Simulation summary

substrate-free HfO2 film 6 cation layers thick, cut parallel to the (001) plane of the monoclinic P21/c crystal, 2×1 cell, bare, doped with 1 N for O and 1 F for O per 53 Å² cell, dopants in the second cation layer; r²SCAN on r²SCAN+rVV10 geometries (remark: not checked against measurements); solution energy (taking up HF and NH3 and giving off H2O) 1.941 eV per N; change on doping in the vacuum-level step (face near the dopants minus far face) -0.43 eV
clean (100) surface of TiN, N atom (in C6H18N3Zr; bonded to 2 C and Zr, and to Ti of the surface; one of 2 alike) of the adsorbed product of the step Zr(NMe2)4 → Zr(NMe2)3* + NMe2*, coverage 0.86 per nm²; PBEsol ΔSCF on r²SCAN+rVV10 geometries (remark: not checked against measurements; the program warned about the relaxation's electronic state; the product may have lower forms; the hole is probably overscreened in this small cell); core-level N 1s binding-energy shift (relative to N bonded to 2 C and Zr in gaseous Zr(NMe2)4, after adding the adsorbate-free surface's work function) -0.94 eV
bixbyite indium oxide (#206), Rh on the In site (Rh_In), charge +2, spin 1, on the In site with 6 O at a mean 2.18 Å, about Ci symmetry, nucleus: In with 6 O at 2.10 to 2.45 Å, 3.39 Å from the atom with the most spin, mean of 2 alike; HSE06; quadrupole coupling eQVzz/h of ¹¹⁵In 248 MHz; field-gradient asymmetry η 0.57; net spin on the atom (in its Voronoi cell) 0.005 electrons; net p spin on the atom (in its PAW sphere) 0.003 electrons; net d spin on the atom (in its PAW sphere) 0.003 electrons
wurtzite aluminum nitride, Na on the Al site (Na_Al), charge +1, spin 3/2, about C3v symmetry, nucleus: Na with 4 N at 2.19 to 2.22 Å, part of the defect, 2.19 Å from the atom with the most spin; DD-PBE0 on HSE06 geometries (remark: the isotropic part lacks core polarization); isotropic ²³Na hyperfine coupling a -20.2 MHz; axial ²³Na hyperfine coupling b (A∥ = a + 2b) -2.57 MHz
reaction Rh(CH2CHCHCH2)(Cp)* → Rh(Cp)* + CH2CHCHCH2* on Rh(111) precovered with 10.2 O per nm², 1.57 nm² cell; harmonic transition-state theory on optB88-vdW//rev-vdW-DF2 (remark: the same calculation in rev-vdW-DF2 missed its lab check on clean surfaces' barriers; an adsorbate's ring lies on the surface, and has nearly left its metal; DFT didn't follow the whole path; may be too fast, as any rise to the separated fragments isn't counted); log10 of the forward rate constant in s⁻¹ (200 °C) 7.0; log10 of the forward rate constant in s⁻¹ (300 °C) 8.6; log10 of the forward rate constant in s⁻¹ (400 °C) 9.6
gaseous Ru(EtCp), name: (ethylcyclopentadienyl)ruthenium; binary-encounter-Bethe (BEB) theory on G0W0 levels//ωB97X-D3(BJ) (remark: not checked against measurements); total electron-impact ionization cross section at 8 eV 1.13 Å²; total electron-impact ionization cross section at 10 eV 2.85 Å²; total electron-impact ionization cross section at 12 eV 4.70 Å²; total electron-impact ionization cross section at 15 eV 8.15 Å²; total electron-impact ionization cross section at 20 eV 13.8 Å²; total electron-impact ionization cross section at 30 eV 21.4 Å²
reaction Ti(N(CH3)2)3(Cp)* + H* → Ti(N(CH3)2)2(Cp)* + HN(CH3)2* on Si-terminated TiSi(210) (axes b < c < a); r²SCAN+rVV10//rev-vdW-DF2 (remark: this method puts whole depositions too far uphill); reaction energy (each species adsorbed separately) -1.87 eV
reaction Pt(CH3)2(CO)2* → Pt(CH3)2(CO)* + CO* on Si-terminated PtSi(011) (axes b < a < c) precovered with 3.8 N(CH3)2 per nm², 1.58 nm² cell; r²SCAN+rVV10//rev-vdW-DF2 (remark: the same calculation in rev-vdW-DF2 missed its lab check on clean surfaces' barriers); activation barrier from the adsorbed reactant 0.48 eV; energy of the transition state relative to the gas-phase reactant -0.72 eV; energy of the transition state less that on the clean surface, both relative to the gas 0.52 eV
N on O's site with added H near the interface of amorphous Al2O3 on amorphous InGaZnO4, 6.5 Å into the amorphous InGaZnO4 from interface 1; TASK (remark: one site in one model; a metastable level in HSE06; the passivant doesn't stay bonded at the defect; includes a wider rearrangement of the stack; the same calculation in HSE06 missed its lab check); transition level above valence band of amorphous InGaZnO4 (+3/+2) 1.41 eV
Co_5 on θ-TaN(0001) terminated by 1 ML NH at the next N sites, lowest flat-lying form; PBEsol (remark: an idealized termination); net Hirshfeld spin moment on the cluster 1.5 μB; adhesion energy against the free cluster frozen in this shape (positive if bound) 9.55 eV
reaction Ti(CH3CH(CH3)O)2* → Ti(CH3CH(CH3)O)* + CH3CH(CH3)O* on Si/Ti-terminated Ti5Si3(0001); optB88-vdW//rev-vdW-DF2 (remark: this method puts whole depositions too far uphill; the program warned about an electronic state); reaction energy (each species adsorbed separately) -0.46 eV
a-Al2SiO5, reaction Si-O + H2 → Si-H + H-O of one molecule with one Si-O bond, at one 1.62 Å bond picked as typical, with the attacked Si bonded to 5 O, and the leaving O to 1 Si and 2 Al at angles of 93° and 132° to the bond; r²SCAN+rVV10 (remark: this method missed its lab check on reaction energies; a learned potential made the glass; other bonds change too; the search is unsure in glasses with a metal; the attacked bond doesn't fully break); reaction energy (from the free gas and the empty glass, negative if favourable) 1.61 eV